Crystal  Symmetry  Case  Theory  Remark  Result
initially bare amorphous HfO2 slab with 5.0 O/nm² removed and 2 Br added in place of each  -  1.20 nm^2 surface supercell  r²SCAN+rVV10  a rebuilt layer, which a real surface needn't reach; one patch of a glass that a learned potential made  mean Bader charge before the modification (surface Hf bonded to 1 Br of the added atoms) 2.68 e; mean Bader charge after the modification (surface Hf bonded to 1 Br of the added atoms) 2.66 e; mean length of the intact back bonds to O before the modification (surface Hf bonded to 1 Br of the added atoms) 2.156 Å; mean length of the intact back bonds to O after the modification (surface Hf bonded to 1 Br of the added atoms) 2.110 Å
amorphous Si3N4 with 4.3 F and 4.3 NH per nm²  -  etch step (*N)SiF3 + H(g) → *NH + SiF3(g) (H• breaking the last Si-N back bond, from the N side; once the site has reacted with 2 HF), at a site with one Si that starts bonded to F at 1.57, F at 1.58, F at 1.58 and N at 1.67 Å, whose 1.67 Å bond breaks, 1.16 nm² cell  HSE06-D3(BJ)//r²SCAN+rVV10  not checked against measurements; its edge-sharing tetrahedra may be unusually reactive; one patch of a glass that a learned potential made; one site of one small amorphous model; the surface is metastable, as it has a lower form  reaction energy (from the separated reactants to the separated products) 0.64 eV; reaction energy (from the separated reactants to the adsorbed products, before desorption) -0.15 eV; desorption energy of the gaseous product 0.80 eV
bare Mo(110)  -  surface Mo atom (bonded to 10 Mo, and to C and Zn of the adsorbate; 0.2 Å above the adsorbate-free surface's top heavy atom) beside intact adsorbed ZnEt2, coverage 0.89 per nm²  r²SCAN+rVV10  at best metastable, as a reacted form is lower  shortest bond length Mo-Mo 2.73 Å; longest bond length Mo-Mo 3.22 Å; bond length Mo-C (to the adsorbate) 2.37 Å; bond length Mo-Zn (to the adsorbate) 2.58 Å
GaN  P63mc  slip by 1/3[-12-10] on (10-10), between atomic planes 1.79 Å apart, under 3% compressive strain along the plane's normal, counting the work against that constant stress  DFT (r2SCAN)  -  slip vector length 3.184 Å
a-In-Zn-O (cation ratio In:Zn = 1:5)  -  Zn atom (bonded to 4 O at 1.90 to 2.01 Å), quenched structure 1, no defects  LAK on r²SCAN geometries  such values missed their lab check; a learned potential made the glass  quadrupole coupling C_Q of ⁶⁷Zn -14.1 MHz
clean (110) surface of tungsten  -  tetrakis(tert-butoxo)hafnium adsorbed on a full inhibitor layer of pyridine (bound by pyridine → C5H4N* + ½ H2; 4.7 per nm²), less one molecule per cell,, simulation cell cross-section 1.48 nm²  r²SCAN+rVV10  -  shortest distance from the molecule's Hf to an inhibitor's H 3.33 Å; height of the precursor's Hf above the undisturbed layer's top heavy atom 3.6 Å; net Bader charge of the adsorbed molecule -0.01 e
hafnium orthosilicate (HfSiO4)  I41/amd, no. 141  interstitial H atom (H_i), charge +1, C1 symmetry, local vibrational mode: the 3rd highest of 4, a bend or wag of H across its bond to O, in a phonon gap  RPBE at r²SCAN's lattice  its lab check passed, but had no case like this  harmonic wavenumber 834 cm-1
the aqueous cleavage of the Si-N bond of Si(NH2)2(OH)-NHSiH3 (a cluster model of silicon nitride) by H3PO4  -  3 further explicit waters, etchant at 1 mol/L, associative path  ωB97M-V/SMD//B3LYP-D4  this method missed its lab check  electronic energy of the reactant complex relative to the separated reactants -83.0 kJ/mol; electronic energy of the first transition state relative to the separated reactants (Si-O forms and 3 H transfers) -72.9 kJ/mol; electronic energy of the first intermediate relative to the separated reactants (adduct) -123.5 kJ/mol; electronic energy of the second transition state relative to the separated reactants (H transfer) -84.1 kJ/mol; electronic energy of the second intermediate relative to the separated reactants (adduct) -128.2 kJ/mol; electronic energy of the third transition state relative to the separated reactants (Si-N breaks) -97.2 kJ/mol